According to SevenNet-l3i5+D3(BJ) (machine-learned potential), Gd7RuI12 [R-3] has an elastic constant C44 of 8.61 GPa and a Poisson's ratio (Hill average) of 0.330.